Q: What does r2SCAN+U + SOC give for conduction-band electrons in monoclinic zinc nickel oxide (Zn2Ni3O8) (#12) (remark: The undoped crystal's own electrons and holes change the coefficient by 10 μV/K or more up to 10¹⁹ per cm³ at 900 K, and the second set's often at heavier doping and lower temperature too. Those values hang on the gap, and on giving electrons and holes the same relaxation time. HSE06 gives these bands a gap of 2.32 eV)?
A: The S (300 K, doping 1e+18 cm⁻³) is -666 μV K⁻¹, the S (300 K, doping 1e+19 cm⁻³) is -469 μV K⁻¹, the S (300 K, doping 1e+20 cm⁻³) is -282 μV K⁻¹ and the S (300 K, doping 1e+21 cm⁻³) is -132 μV K⁻¹.

Task: estimate the r2SCAN + SOC result for electrons in CaAl2O(BO3)2 (R-3c).
Answer: S (300 K, doping 1e+18 cm⁻³) -416 μV K⁻¹, S (300 K, doping 1e+19 cm⁻³) -224 μV K⁻¹ and S (300 K, doping 1e+20 cm⁻³) -73 μV K⁻¹